DFT results

Crystal; Method; High-frequency relative permittivity
olivine-type BeAl₂O₄; r2SCANh; 2.93